Calculated properties

formula & symmetry & case & theory & theoretical electronic band gap [eV] \\
\hline
CoRh3Cu4Al8 & Imm2, No. 44 & (001)-plane biaxial strain: +0.75% & HSE06 & 0.00 \\